## CoFe5 (Amm2), +1.6% uniaxial strain along [100]
DFT (r2SCAN) results
theoretical electronic band gap: 0.0 eV

## TiWS₂Se₂ (P3m1, No. 156)
DFT (LDA) results
average DOS within approximately ±0.2 eV of the Fermi level: 0.330 states/eV per atom

## Pb₃Si₃N₈ (P6̄, No. 174), +0.8% biaxial strain parallel to (0001)
hybrid DFT (HSE06) results
theoretical min. direct gap: 1.226 eV
elastic strain energy: 1.314 meV per atom
mean in-plane stress σ∥ (positive = tensile): 2.066 GPa

## Sr3CoVO6 (R-3c)
PBE+U results
magnetization M: 0.2 μB per atom

## NbO₂ (niobium(IV) oxide) (Pbca, No. 61)
DFT (LDA) results
remark: doubtful: it includes the strain energy of another functional's geometry
relative energy vs. the I41/a polymorph: 1.06 meV per atom

## Hf2FeIn (P4/mmm)
hybrid DFT (HSE06) results
remark: doubtful: it includes the strain energy of another functional's geometry
formation enthalpy: -0.1 eV atom⁻¹

## ZnNiPt₂ (I4/mmm, No. 139), magnetic ordering: ferromagnetic
DFT (r2SCAN) results
average DOS within approximately ±0.4 eV of the Fermi level: 0.637 states/eV per atom
spin polarization near EF: -58.11 %
max. atomic spin moment ms: 1.034 μ_B

## C₂₂H₂F₁₀O₂S₃ (P1̄, No. 2)
optB86b-vdW results
remark: doubtful
hole eff. mass (directional harmonic avg.): 5.334 mₑ

## Pb₄MgSSe₄ (I4/m, No. 87), +1% biaxial strain parallel to (001)
hybrid DFT (HSE06) results
unit-cell parameter a: 9.548 angstrom
c-axis length: 6.077 angstrom
mass density: 7.201 g/cc
average nearest-neighbour interatomic distance: 2.842 angstrom
shortest S–neighbor distance in the first coordination shell: 2.926 angstrom
maximum first-shell S–neighbour separation r_max: 3.038 angstrom

## Pb₂HgBa₄ (R3̄m, No. 166)
M06-HF results
theoretical min. direct gap: 4.637 eV

## Zn₇Nb₆ (R3̄m, No. 166)
hybrid DFT (HSE06) results
formation enthalpy: -0.2 eV atom⁻¹

## Ag3GeF7 (R3m), +3% uniaxial strain along [11-20]
DFT (PBEsol) results
volume per atom: 13 Å³ per atom

## GaInMo₂O₈ (Imm2, No. 44)
DFT (r2SCAN) results
average DOS within approximately ±0.4 eV of the Fermi level: 0.237 states/eV per atom
spin polarization near EF: 80.08 %
max. atomic spin moment ms: 1.234 μ_B

## InScY₂N₄ (Cmmm, No. 65)
DFT (r2SCAN) results
remark: without LO-TO splitting
top zone-centre optical mode: 629 1/cm

## NiRu₂Si₂ (I4mm, No. 107)
MACE-MPA-0 (machine-learned potential) results
VRH shear modulus G: 97.50 GPa
Hill Young's modulus EH: 258.9 GPa
C11: 387.5 GPa
C12: 183.6 GPa
C13: 185.3 GPa
C33: 371.5 GPa

## Ni₂Mo₃Ru₃ (P4mm, No. 99), keeping the W₃Mo₃Ni₂ lattice
MACE-MPA-0 (machine-learned potential) results
C44: 95.43 GPa
Poisson's ratio νH in the Hill approximation: 0.309
vL (polycrystal): 5.514 km/s
vt (polycrystal): 2.897 km/s
Debye temperature derived from elastic moduli: 395.0 K

## CuSr₂F₆ (Cmce, No. 64), uniaxially strained by +1% along [100]
B1WC results
magnetization M: 0.1 μB per atom

## Ga₃Cd₃Si₂SbO₁₄ (P321, No. 150)
evGW@r2SCAN results
threshold energy for strong absorption (10 per micrometer): 5.980 eV
R(589 nm): 7.350 %
refractive index at 589 nm: 1.744
589 nm extinction coefficient: 0.000
refractive index at 193 nm: 2.009
193 nm extinction coefficient: 0.220

## MoCrC₂ (P6̄m2, No. 187)
MACE-MPA-0 (machine-learned potential) results
remark: without LO-TO splitting
top zone-centre optical mode: 553 1/cm

## Zn₂Rh₃Y₃Mg (Amm2, No. 38)
PET-MAD-S 1.6 (machine-learned potential) results
bulk modulus B0: 92 GPa

## WTa₃B₄ (P1̄, No. 2)
MACE-MPA-0 (machine-learned potential) results
formation enthalpy: -0.7 eV atom⁻¹

## YC (Cmcm)
r2SCAN+SOC results
volume per atom: 16 Å³ per atom

## BiSn₄In₂Ni₆Sb (P1, No. 1)
PET-OMat-S (machine-learned potential) results
VRH shear modulus G: 41.30 GPa
Hill Young's modulus EH: 107.9 GPa
Poisson's ratio νH in the Hill approximation: 0.306
vL (polycrystal): 4.082 km/s
vt (polycrystal): 2.158 km/s
Debye temperature derived from elastic moduli: 271.3 K

## Fe2CoMn3 (P2/m)
DFT (PBEsol) results
average DOS within approximately ±0.4 eV of the Fermi level: 1.276 states/eV per atom
max. atomic spin moment ms: 1.190 μ_B